Formula & Case & Method & Remark & Result \\
\hline
clean TiN(100) & reaction C4H10N* → C4H9N + H* at a full inhibitor layer of butylamine (bound by BuNH2 → C4H10N* + ½ H2; 5.6 per nm²), surface cell area 1.78 nm² & RPBE//r2SCAN+rVV10 & r2SCAN+rVV10 missed its lab check on layers' densities and losses & barrier height 1.19 eV; ΔE_rxn (adsorbed products) 1.07 eV; reaction energy with products at infinite separation 0.79 eV; desorption energy E_des of the gas-phase product -0.28 eV \\
bare amorphous Al2O3 surface & reaction [C6H6N]* + Ru(tmm)(CO)3 → [C6H6N]Ru(tmm)(CO)2* + CO (Ru(tmm)(CO)3 = tricarbonyl(trimethylenemethane)ruthenium) at a full inhibitor layer of aniline (bound by aniline → C6H6N* + H*; 2.7 per nm²), surface cell area 1.11 nm² & rev-vdW-DF2//r2SCAN+rVV10 & not checked against measurements; one patch of a glass that a learned potential made & reaction energy with the products still adsorbed, referenced to the separated reactants 0.77 eV; E(separated products) − E(separated reactants) 0.89 eV \\